Calculated properties

Calculations on Mg3MoN3 [Cmcm] with PET-OMAD-S (machine-learned potential) yield a heat of formation of -0.68 eV atom⁻¹. With GGA-PBEsol, we obtain for Y2PdGa [Fm-3m] a bulk modulus B_0 of 86 GPa. With v2-sregTM, we obtain for the (100) surface of MnCo [Pmma] (7.8-Å-thick slab) an average DOS within approximately ±0.2 eV of the Fermi level of 1.400 states/eV per atom. Calculations on Ru4FeIr4 [I4/mmm] with r²SCAN (remark: doubtful) yield a single-crystal elastic constant C44 of 234.6 GPa, an isotropic Poisson ratio (VRH) of 0.253, a longitudinal sound velocity v_l (polycrystalline) of 5.864 km s⁻¹, a polycrystalline shear wave velocity of 3.373 km s⁻¹ and a Debye temperature Θ_D from the average sound velocity of 466.0 K. Calculations on a Va_Sc⁰ center (site 1 of 2) in Y2Sc3GaN6 [C2/m] (vs. pure elements, 36 atoms/cell) with MS0 (remark: doubtful: it includes the strain energy of another functional's geometry) yield a defect formation energy of 8.21 eV. With r²SCAN, we obtain for a neutral Ag-on-In antisite in Pd2AgCuIn [R3m] (35-atom cell) an average DOS within approximately ±0.4 eV of the Fermi level of 0.502 states/eV per atom. With GGA-PBEsol, we obtain for the (110) surface of Sc4HfRu [P4/mmm] (6.8-Å-thick slab) a calculated E_g of 0.00 eV. Calculations on Ti2VO6 [Pnnm] with CHGNet 0.3.0 (machine-learned potential) yield a bulk modulus B_0 of 106 GPa. With r²SCAN, we obtain for LaYNi7 [R3m] a volume per atom of 14.3 Å³/atom. With HSE, we obtain for the (100) surface of YFePdSi2 [I-4m2] (5.9-Å-thick slab) an electron spin polarization in an energy window around E_F of 16.41 % and a max. atomic spin moment m_s of 2.953 μB. Calculations on the (010) surface of Ba6PtS5 [C2/m] (13.4-Å-thick slab) with HSE12s+SOC yield a calculated E_g of 2.63 eV. With HSE06+D3, we obtain for a two-dimensional (2D) nanosheet of Sn2SSe3 [Pmn21] (2 ML) a calculated E_g (direct) of 1.601 eV.